Computed values

CuPt-ordered Ga0.5In0.5Sb; GGA-PBEsol; ΔE vs. P-4m2 order 6.074 meV per atom
LuYIn2O6 (space group P3m1), 9 GPa; rSCAN; average electron effective mass 0.33 mₑ
K4Cd2CS2 (space group P4/mmm), at 1.5 GPa; GGA-PBE; ΔV/V0 -6.837 %
Mo6AgS8 (space group R-3), +0.75% uniaxial strain along [1-100]; GFN1-xTB (tight binding) (remark: doubtful: the cells may differ in a second way, such as a distortion that only some of them made, so their differences needn't come from the stated change); D(E) averaged from about 0.4 eV below to about 0.4 eV above EF 0.683 states/eV per atom; ΔE vs. the undeformed cell -2.712 meV per atom; tension-positive uniaxial stress -0.327 GPa
ordered Sc0.25Ga0.5Al0.25N (space group P3m1), 8 GPa; GGA-PBE; ΔV/V0 -4.379 %
HfZrTaS6, sheet, +3% biaxial strain in its plane; GGA-PBEsol; WF 5.31 eV
GaSe, two-dimensional crystal; rev-vdW-DF2; valence band maximum below the vacuum level 5.88 eV
ZnGeN2 (space group P-6m2), 4 GPa; PBE+D3(BJ); lattice parameter a 3.228 Å; length of lattice vector c 5.444 Å; volumetric mass density 5.611 g/cm3; nearest-neighbor distance averaged over all atoms 1.864 Å; shortest Zn nearest-neighbour distance 1.864 Å; first-shell Zn bond distance (max.) 1.864 Å